Fluorine interstitial migration in hexagonal pentatitanium trisilicide (space group P6$_3$/mcm) (rate-limiting transition state for 3D diffusion, F with 2 Si and 3 Ti neighbors) was studied in r²SCAN, where its lower F vibrational frequency ħω normal to the jump path in a rigid host lattice equals 37 meV and its energy ħω of the higher of the two F modes transverse to the diffusion path (frozen lattice) equals 44 meV.
Fluorine interstitial migration in hexagonal rhenium (space group P6$_3$/mmc) (at the highest-energy saddle point for 3D diffusion, F coordinated by 4 Re) was studied in r²SCAN, where its lower F vibrational frequency ħω normal to the jump path in a rigid host lattice equals 58 meV and its energy ħω of the higher of the two F modes transverse to the diffusion path (frozen lattice) equals 71 meV.
Within r²SCAN, the V_C–F complex in trigonal ditantalum carbide (space group P$\bar{3}$m1) (fluorine with 6 Ta in its first coordination shell) is found to have an energy quantum of the softest of the three localised fluorine vibrations with the host held fixed of 29 meV, an energy quantum of the second-highest of the three localised fluorine vibrations with the host held fixed of 29 meV and a highest of the three localised-mode energies of fluorine (frozen host) of 30 meV.